First-principles data

Within r2SCAN, polar orthorhombic (Pca21) ZrO$_2$ with Bi on 6.25% of the cation sites and compensating vacancies on 1.56% of the O sites (no applied stress, Zr$_{30}$Bi$_2$O$_{63}$ quasirandom supercell (one configuration), homogeneous reversal via polar-spacer layer interchange) (remark: the same calculation in r2SCAN+rVV10 missed its lab check; real films switch at far lower fields) is found to have an intrinsic coercive field from the path's steepest slope (forward) of 9.3 MV/cm and an intrinsic coercive field from the path's steepest slope (backward) of 4.2 MV/cm.
wurtzite Al0.67Sc0.33N with Mg on 18.8% of the cation sites and compensating vacancies on 6.25% of the N sites (stress-free, one quasi-random Al23Sc16Mg9N45 cell, single domain) was studied in r2SCAN+rVV10 (remark: not checked against measurements), where its piezoelectric constant e33 equals 2.91 C/m², its piezoelectric constant e31 equals -0.48 C/m², its piezoelectric constant e15 equals -0.17 C/m² and its piezoelectric constant e31,f of a clamped film equals -3.14 C/m².
An O atom (bonded to 3 Al at 1.78 to 1.91 Å; 5.5 Å into the amorphous Al2O3 from the interface) in a stack of amorphous HfO2 on amorphous Al2O3 was studied in HSE06 (remark: one small model of the interface), where its intrinsic-atomic-orbital (IAO) charge of O (ground state) equals -0.88 e.
the gas-phase dissociative ionization e⁻ + HfCl2(OEt) → HfCl(OEt)⁺ + Cl + 2 e⁻ was studied in CCSD(T)//ωB97X-D3(BJ) (remark: not checked against measurements), where its thermochemical threshold energy at 0 K equals 11.91 eV.
A surface Al atom (bonded to 3 O, and to F of the adsorbate; 0.6 Å below the adsorbate-free surface's top heavy atom) beside reacted HF (split into F (on Al) and H (on O)) on pristine surface of amorphous Al$_2$O$_3$ (coverage = 0.90/nm2) was studied in r2SCAN ΔSCF on r2SCAN+rVV10 geometries (remark: its lab check passed, but had no case like this; one small patch, and a learned potential made the glass; its calibration, in a metal, may not carry over; other products may be lower), where its core-level Al 2p3/2 binding energy (from the vacuum level of the adsorbate-free surface, calibrated to one measured line) equals 80.46 eV.
a-TiO$_2$(101) (a = anatase), initially bare, with 5.2 O per nm² each replaced by 2 F (in-plane supercell area: 1.16 nm2) was studied in rev-vdW-DF2//r2SCAN+rVV10, where its shift of the vacuum level from the unmodified surface (against the potential deep in the slab) equals 1.77 eV.
an adlayer of TiCp on N/Ti-terminated TiN(100) (1.34 nm² cell) was studied in r2SCAN+rVV10//rev-vdW-DF2 (remark: not checked against measurements; may include the slab's own magnetism), where its mean formation energy per adsorbate (3.7 per nm², against Ti(s), CH4(g) and H2(g)) equals 5.00 eV.
Within PBE0-D3(BJ), the gas-phase reaction RuOF2 → RuF2 + O (remark: not checked against measurements; a ground state's spin is unsure; spin-orbit coupling is treated only roughly) is found to have a reaction enthalpy at 298 K of 388.2 kJ/mol and a reaction entropy at 298 K and 1 bar of 126 J/(mol K).